DFT results

1. Ni₁₂Mn₃Ta(110) surface (Im3̄m, cubic): r2SCAN meta-GGA surface energy 2.5 J m⁻²
2. CrInCl₆(101̄) surface (C2, monoclinic): r2SCAN meta-GGA surface energy 0.3 J m⁻²